DFT results

Formula & Symmetry & Case & Theory & Result \\
\hline
stannite Ag$_2$CdSnS$_4$ & - & at 300 K & r²SCAN+rVV10 & frequency below which heat is carried (50%) 40 cm-1; frequency below which heat is carried (90%) 122 cm-1 \\
Si$_2$(CN$_2$)N$_2$ & Aea2 & conduction-band electrons & r²SCAN+SOC & Seebeck coefficient at 300 K (doping 1e+18 per cm³) -578 μV/K; Seebeck coefficient at 300 K (doping 1e+19 per cm³) -380 μV/K; Seebeck coefficient at 300 K (doping 1e+20 per cm³) -189 μV/K; Seebeck coefficient at 300 K (doping 1e+21 per cm³) -66 μV/K \\
rammelsbergite (nickel diarsenide) & Pnnm & - & r2SCAN & mean phonon frequency (Ni) 228 cm-1; mean phonon frequency (As) 183 cm-1 \\
CdCo$_2$F$_6$ & P-31m & at 300 K & r²SCAN+U & cubic forces at classical thermal displacements percent of harmonic 23; four phonon percent of heat carrying phonons scattering 9; tunnelling percent of conductivity 6 \\